First-principles data

O/Ru(1 ML)/Pt(111) (1.5 L O<sub>2</sub> dosed at 400 K)
functional: the mean of r²SCAN and BEEF-vdW
chemisorption energy of the last oxygen atoms added: -3.05 eV
average oxygen chemisorption energy: -3.08 eV

O/Rh(111) after exposure to 100 L of O<sub>2</sub> at 300 K
functional: the mean of r²SCAN and BEEF-vdW
chemisorption energy of the last oxygen atoms added: -1.39 eV
average oxygen chemisorption energy: -1.72 eV